DFT results

amorphous Al2O3 with a surface OH density of 7.2 nm⁻², C atom (bonded to 3 H and C) of intact adsorbed BuPO3H2, coverage 0.45 per nm² by PBEsol ΔSCF on r2SCAN+rVV10 geometries (remark: its lab check passed, but had no case like this; one small patch, and a learned potential made the glass; the surface is metastable, as it has a lower form) => E_B(C 1s) (adsorbate-free surface E_vac = 0, calibrated to one experimental line) 289.81 eV